amorphous oxide with a metal composition of In:Ga:Zn = 4:2:3, O atom (bonded to 3 In and 1 Zn; 2.14 Å from the defect) at interstitial H (charge -1; as a hydroxyl; nearest metals Zn at 2.3 Å, Zn at 2.3 Å, Zn at 2.5 Å, In at 2.7 Å and In at 3.1 Å) by HSE06 on r2SCAN geometries (remark: such values missed their lab check; a learned potential made the glass; it may ionize in a larger cell; metals trap two of the electrons, and in HSE06 such forms are almost never as stable as charge +1) => ¹⁷O quadrupolar coupling constant C_Q 2.16 MHz
gaseous GeCl3(OPh), name: trichloro(phenoxy)germane by binary-encounter-Bethe (BEB) theory on Hartree-Fock orbitals with an ωB97M-V threshold (remark: not checked against measurements) => ionization rate constant Kiz for Maxwellian electrons at Te = 2 eV 5.3e-16 m³/s, ionization rate constant Kiz for Maxwellian electrons at Te = 3 eV 4.3e-15 m³/s, ionization rate constant Kiz for Maxwellian electrons at Te = 5 eV 2.9e-14 m³/s, ionization rate constant Kiz for Maxwellian electrons at Te = 10 eV 1.6e-13 m³/s
1L α-In₂Se₃, at -4% biaxial strain, in a form with sixfold metals and the middle anion centred (AbCaB), on the polar form's lattice by PBEsol (remark: not checked against measurements) => energy measured from that of the polar configuration -73.68 meV per 5-atom cell
O vacancy in the vicinity of the a-SiO₂/a-ZrO₂ interface, 3.1 Å into the amorphous SiO2 from interface 1, at a site bonded to 2 Si by TASK (remark: one site in one model; shallow levels aren't counted) => stable charge state at the VBM of amorphous ZrO₂ 2 e, stable charge state with the Fermi level at the conduction band minimum of a-ZrO₂ 0.00 e
OH-terminated α-cristobalite SiO₂(101) with 4.9 single Si-OH groups per nm², band of the antisymmetric Ru-C stretch of CH bonded to two C and Ru (one mode per cell) at the reacting site after the step O-H* + RuCp2 → O-Ru(C5H5)* + CpH, 1.6 nm² cell by PBEsol (remark: the product may have lower forms) => bond length averaged over the stretching bonds 2.079 Å
near-interface V_O in a HfO₂/SiO₂/Si(110) heterostructure, 2.2 Å into the amorphous SiO2 from interface 2, the first interface of SiO2 with HfO2, at a site bonded to 1 Hf + 1 Si by HISS (remark: one site in one model; one charge is only metastable; the same calculation in HSE06 missed its lab check) => ε(+2/+1) − E_VBM, Si -0.96 eV, ε(+1/0) − E_VBM, Si -0.44 eV
SrF₂(111) surface, reaction Sr(C2H5)* + F* → Sr vacancy + SrF(C2H5)(g) at a top Sr atom (originally bonded to 7 F), 1.29 nm² cell by rev-vdW-DF2//r2SCAN+rVV10 (remark: not checked against measurements) => energy cost of releasing the etch product from the surface into the gas phase 5.78 eV
gas-phase electron-impact dissociative ionization SnH₃ + e⁻ → H⁺ + SnH₂ + 2e⁻ by r2SCAN-D4//ωB97X-D3(BJ) (remark: not checked against measurements) => thermochemical threshold at 0 K 15.76 eV